half-Heusler MgCuSb, r2SCAN lattice parameters and atomic positions by HSE06 + Boltzmann transport with a constant mean free path (remark: not checked against measurements) → transverse orbital magnetoresistance Δρ/ρ (averaged over three axes, with field times mean free path at 100 T nm) 2.8 %, transverse orbital magnetoresistance Δρ/ρ (averaged over three axes, with field times mean free path at 1000 T nm) 110 %, longitudinal orbital magnetoresistance Δρ/ρ (averaged over three axes, with field times mean free path at 100 T nm) 1.7 %, longitudinal orbital magnetoresistance Δρ/ρ (averaged over three axes, with field times mean free path at 1000 T nm) 24 %
amorphous In-Ga-Zn oxide (In:Ga:Zn = 2:1:1), In atom (bonded to 5 O at 2.02 to 2.17 Å), defect-free, quenched sample 2 by LAK on r2SCAN geometries (remark: such values missed their lab check, which had only other elements; a learned potential made the glass) → quadrupole coupling C_Q of ¹¹⁵In -258 MHz
the gas-phase ion-pair formation e⁻ + InH(OH2) → InH⁻ + H2O⁺ + e⁻ by ωB97M-V//ωB97X-D3(BJ) (remark: not checked against measurements) → thermochemical threshold energy at 0 K 12.48 eV
amorphous InGaZnO_x (In/Ga/Zn molar ratio 4/2/3), O atom (neighbours Ga at 1.84 Å (which has 4 O), Ga at 1.86 Å (4 O), In at 2.12 Å (6 O)), non-defective cell, melt-quench realization 5 by LAK ΔSCF on r2SCAN geometries (remark: not checked against measurements; a learned potential made the glass) → core-level O 1s binding-energy shift (relative to its element's mean in the defect-free film) 0.29 eV
one N atom replacing one O atom in amorphous In-Zn oxide (In:Zn atomic ratio 1:2), site: O, original bonds: Zn 1.88/1.92/1.94/2.12 Å, Fermi level: CBM, reference states: ½N$_2$ and ½O$_2$ by DD-PBE0 (remark: a learned potential made the glass; not checked against measurements, and a related check on crystals missed; one site in one model) → formation energy (charge +1) 5.49 eV, formation energy (charge -1) 4.08 eV
ordered Hf$_{0.5}$Zr$_{0.5}$O$_2$ [Pc, #7], N$_{O}$ center, polar orthorhombic phase, Hf and Zr in alternate (001) planes, charge 0, spin 1/2, on the O site with 2 Hf and 1 Zr at a mean 2.11 Å, about C1 symmetry, nucleus: Hf with 6 O at 2.04 to 2.24 Å and 1 N at 2.18 Å, 2.18 Å from the atom with the most spin by DD-PBE0 on HSE06 geometries (remark: this charge is never the stable one; the isotropic part lacks core polarization) → isotropic ¹⁷⁷Hf hyperfine coupling a -17.7 MHz, axial ¹⁷⁷Hf hyperfine coupling b (A∥ = a + 2b) -0.66 MHz
amorphous In-Ga-Zn oxide (In:Ga:Zn = 4:1:1), O atom (bonded to 2 In and 1 Ga at 1.93 to 2.14 Å), defect-free, quenched sample 1 by HSE06 on r2SCAN geometries (remark: such values missed their lab check; a learned potential made the glass) → quadrupole coupling C_Q of ¹⁷O -3.86 MHz
F⁻-induced Si–H bond scission in the SiGe model cluster Si(GeH$_3$)(SiH$_3$)$_2$–H in water, 3 additional explicit water molecules, 1 M etchant, associative mechanism by ωB97M-V/SMD//B3LYP-D4 (remark: this method missed its lab check) → Gibbs energy of the reactant complex relative to the separated reactants (25 °C) 35.2 kJ/mol, Gibbs energy of the first transition state relative to the separated reactants (Si-F forms, 25 °C) 58.1 kJ/mol, Gibbs energy of the intermediate relative to the separated reactants (adduct, 25 °C) 48.7 kJ/mol, Gibbs energy of the second transition state relative to the separated reactants (Si-H breaks and H transfer, 25 °C) 130.7 kJ/mol, Gibbs energy of the product complex relative to the separated reactants (25 °C) -7.2 kJ/mol
beta-Si3N4 [P63/m], interstitial O, charge +1, C1 symmetry, atom: the defect's O, with 1 N and 1 Si as neighbours by r2SCAN → single-atom (Einstein) wavenumber (stiffest axis, with all other atoms held) 1036 cm-1, single-atom (Einstein) wavenumber (middle axis, with all other atoms held) 475 cm-1, single-atom (Einstein) wavenumber (softest axis, with all other atoms held) 318 cm-1
an O vacancy with 2 N in place of 2 O beside it near the interface of amorphous Al2O3 on amorphous InGa3Zn2O8, 0.7 Å into the amorphous Al2O3 from interface 1 by r2SCAN (remark: one site in one model; shallow levels aren't counted; includes a wider rearrangement of the stack) → stable charge with the Fermi level at the VBM of amorphous InGa3Zn2O8 4 e, stable charge with the Fermi level at the CBM of amorphous InGa3Zn2O8 0.00 e
amorphous In-Zn oxide (In:Zn = 5:1), O atom (bonded to 4 In and 1 Zn at 2.12 to 2.41 Å), defect-free, quenched sample 1 by r2SCAN with semicore states (remark: such values missed their lab check; a learned potential made the glass; the sign means little, as η is near 1) → quadrupole coupling C_Q of ¹⁷O -1.25 MHz
ordered InAs$_{0.25}$P$_{0.75}$ [P$\bar{4}$3m, #215], F$_{P}$ center, chemically ordered alloy, elemental reservoirs (Δμ$_i$ = 0 for all species) by HSE06 (remark: not checked against measurements) → formation energy with Fermi level in mid gap -1.56 eV, most stable charge with Fermi level in mid gap 0.00 e, formation energy with Fermi level at valence band top (charge +2) -2.66 eV, formation energy with Fermi level at valence band top (charge 0) -1.56 eV
amorphous SiO2 with one OH group to six Si (modelled as Si36O75H6), reaction Si-O + HCl → Si-Cl + H-O of one molecule with one Si-O bond, at one 1.6 Å bond picked as typical, with the attacked Si bonded to 4 O, and the leaving O to 2 Si at an angle of 150° to the bond by PBE0-D3(BJ) on r2SCAN+rVV10 geometries (remark: the same calculation in r2SCAN+rVV10 missed its lab check on reaction energies; the glass is a bond-switching model) → reaction energy (from the free gas and the empty glass, negative if favourable) 0.54 eV
symmetrical tilt grain boundary (10$\bar{1}$1)[1$\bar{2}$10] in hcp titanium by r2SCAN (remark: not checked against measurements; r2SCAN puts another bulk phase lower) → work of separation 3.79 J/m²
single Ir adatom on the adsorbate-free W-terminated WC(0001) face by RPBE (remark: the same calculation in r2SCAN+rVV10 missed its lab check on metal adatoms) → adsorption energy from the free atom (negative if bound) -6.596 eV
perovskite cell of 8 CaTiO$_3$ units with 4 of its titanium atoms replaced by zirconium, single SQS, zero stress, space group P1 by PBEsol (remark: not checked against measurements) → lowest zone-center optical phonon (40-atom cell, no LO-TO splitting) 64 cm-1, highest zone-center optical phonon (40-atom cell, no LO-TO splitting) 788 cm-1